Within r2SCAN, Al5As3Se3 in Pmm2 is found to have an a of 3.951 Å, a b of 11.84 Å, a c-axis lattice parameter of 5.659 Å, a theoretical density of 3.743 g/cm³, a ⟨d_NN⟩ of 2.401 Å and a mean separation ⟨d⟩ between aluminum and its 4 closest neighbors of 2.437 Å.
Within HSE06, the (001) surface of Ta4NbC5 in I4/m (4.4 Å film) is found to have a workfunction of 3.07 eV.
An atomically thin sheet of MoReS4 in No. 8 (1-layer) was studied in HSE06+D3(BJ), where its IP equals 5.21 eV.
Within LAK, MgIrRhAl in No. 216 (remark: doubtful) is found to have a DOS within ~0.4 eV of E_F of 0.294 states/eV per atom.
Within HSE06, the (110) surface of Ta4Mo5 in I4/mmm (6.8 Å film) is found to have a workfunction of 4.80 eV.
Within optPBE-vdW, Sn substituting for Ge (Sn_Ge) in Ba2GeP2 in No. 14 (sublattice concentration 1/8) (remark: doubtful: it includes the strain energy of another functional's geometry) is found to have a substitution energy of 0.31 eV.
Pb2UCoO6 in No. 225 was studied in OFR2, where its largest single-site spin moment (m_max) equals 0.997 Bohr magnetons.
Pb substituting for Sb (Pb_Sb) in ZrRuSb in No. 216 (dopant: Pb, 25%) was studied in HSEsol, where its DOS within ~0.4 eV of E_F equals 0.945 states/eV per atom.
Ge substituting for Sb (Ge_Sb) (site 6 of 6) in InAl5Sb6 in No. 6 (sublattice concentration 1/12) was studied in LDA, where its calculated widest DOS gap near the Fermi level E_F equals 0.929 eV and its calculated energy of the lowest unoccupied state relative to the highest occupied state equals 0.000 eV.
Within rev-vdW-DF2, SnTi2Se6 in P-31m is found to have an enthalpy of formation of -0.82 eV/atom.
Within r2SCAN, Ga substituting for Co (Ga_Co) in Ru3CoAl4 in No. 123 (sublattice concentration 1/4) is found to have a substitution energy of 0.47 eV.
LaIn2BiSe4 in No. 10 was studied in r2SCAN, where its a equals 7.487 Å, its b equals 4.327 Å and its c-axis lattice parameter equals 7.964 Å.
A (001) slab of tetragonal potassium tetrahydroborate (16.3 Å thick film) was studied in PBEsol+D3(BJ), where its conduction band minimum below the vacuum level equals 0.68 eV.
Within r2SCAN, Ba2NbN3 in No. 15 is found to have an atomic volume of 20.2 Å³ per atom.
Within HISS+SOC, a (110) slab of SbPS4 (antimony thiophosphate) in No. 20 (5.4 Å thick film) is found to have a calculated E_g^dir of 3.640 eV.
Within B3PW91, ordered Mg0.75Zn0.25O in No. 65 is found to have a calculated band-gap energy of 5.51 eV.
Within SOGGA, a (11-20) slab of CsYCdBr6 in No. 149 (10.7 Å thick film) is found to have a calculated band-gap energy of 3.12 eV.
VCuAl in P4/nmm was studied in r²SCAN+SOC, where its DOS within ~0.4 eV of E_F equals 0.539 states/eV per atom.
Within LDA, a (100) slab of KHBr2 in No. 140 (3.6 Å thick film) is found to have a conduction band minimum below the vacuum level of 2.33 eV.
Within HSE06, a (110) slab of Fr2NaInF6 in No. 225 (6.4 Å thick film) is found to have a surface energy of 0.29 J/m².
Within r2SCAN, BaVS2O8 in R-3 is found to have a largest single-site spin moment (m_max) of 2.460 Bohr magnetons.
BaP3 in No. 12 was studied in DD-r²SCANH, where its calculated widest DOS gap near the Fermi level E_F equals 1.343 eV and its calculated energy of the lowest unoccupied state relative to the highest occupied state equals 1.343 eV.
Ta9Re2Si16 in P1 (close pair) was studied in PBEsol, where its DOS within ~0.4 eV of E_F equals 0.345 states/eV per atom and its pair binding energy (negative = bound) equals -1.257 eV.
CdZn2Te3 in No. 36 was studied in r²SCAN+SOC (remark: doubtful: it includes the strain energy of another functional's geometry), where its enthalpy of formation equals -0.55 eV/atom.
Within PBEsol, Ba3NbSn2O9 in P-3m1 is found to have a DOS within ~0.4 eV of E_F of 0.201 states/eV per atom.
A neutral H vacancy (V_H) in a sheet of H3OBr (35-atom supercell) was studied in r2SCAN (remark: doubtful), where its conduction band minimum below the vacuum level equals 6.50 eV.
Within HSE06, KNa2LaI6 in No. 146 is found to have a calculated band-gap energy of 4.72 eV.
Within HISS, a sheet of HgPtCl6 in C2/m (1 layer) is found to have a calculated E_g^dir of 3.133 eV.
Within HSE06, ordered Hf0.5Zr0.5B2 in No. 191 is found to have a DOS within ~0.2 eV of E_F of 0.095 states/eV per atom.
Ba3Sr2Pd in Immm was studied in HSE06, where its calculated band-gap energy equals 0.00 eV.
Ni3AgAl2 in No. 123 was studied in PBEsol+DMFT, where its maximum long-time d-shell magnetic moment in the paramagnetic phase equals 0.070 Bohr magnetons, its largest instantaneous d-shell magnetic moment equals 0.947 Bohr magnetons and its ratio of the quasiparticle effective mass to the band mass equals 1.265.
Within LDA, MgSnN2 in Pna21 (remark: doubtful: it includes the strain energy of another functional's geometry) is found to have an enthalpy of formation of -0.76 eV/atom.